Simulation summary

Cd<sub>6</sub>Se<sub>5</sub>Te (No. 157) was studied in PET-OMAD-S (machine-learned potential), where its volume equals 29.1 Å³/atom.
Hf4SeSTe6 (P3m1) was studied in MACE-MPA-0+D3(BJ) (machine-learned potential), where its volume equals 27.8 Å³/atom.
Ga<sub>3</sub>In<sub>5</sub> (No. 69) was studied in PBEsol, where its volume equals 22.8 Å³/atom.
AlCuIrTi (No. 216) was studied in r2SCAN+D3(BJ)-ATM, where its volume equals 13.8 Å³/atom.
Mg2HfTiP2N2 (P-1) was studied in MACE-MPA-0 (machine-learned potential), where its volume equals 14.7 Å³/atom.
Within r2SCAN+D3(BJ), Se5S3 (P1) is found to have a volume of 27.4 Å³/atom.
Within PBEsol, Sn<sub>2</sub>Cu<sub>2</sub>Pr (No. 129) is found to have a volume of 20.4 Å³/atom.
Na5AsO4Te (P4/nmm) was studied in r2SCAN, where its volume equals 20.0 Å³/atom.